DFT results

## substitutional Re on the W site in amorphous W$_{36}$Si$_{14}$N$_{50}$, unweighted average over sites
PBEsol on r²SCAN geometries results
remark: not checked against measurements; a learned potential made the glass; some hops don't start from their lowest state; the electronic state varies in some hops; sites were chosen for an easy hop of the host's atom
vacancy-hop activation energy relative to W self-diffusion (migration barrier difference minus binding energy): 0.41 eV

## substitutional Al on the W site in amorphous W$_{64}$B$_{20}$N$_{16}$, unweighted average over sites
r²SCAN results
remark: not checked against measurements; a learned potential made the glass; other atoms move most in some hops; only 2 sites gave a value; sites were chosen for an easy hop of the host's atom
vacancy-hop activation energy relative to W self-diffusion (migration barrier difference minus binding energy): -0.91 eV

## substitutional La on the W site in amorphous WSi$_2$, unweighted average over sites
RPBE on r²SCAN geometries results
remark: not checked against measurements; a learned potential made the glass; some hops differ from the host atom's; only 1 site gave a value; sites were chosen for an easy hop of the host's atom
vacancy-hop activation energy relative to W self-diffusion (migration barrier difference minus binding energy): -2.67 eV